Calculated properties

| crystal | space group | theory | calculated lowest direct bandgap [eV] | calculated band gap including spin-orbit coupling [eV] |
|---|---|---|---|---|
| Rb<sub>2</sub>TcH<sub>9</sub> | P-62m | HSE06 | 6.17 | 6.02 |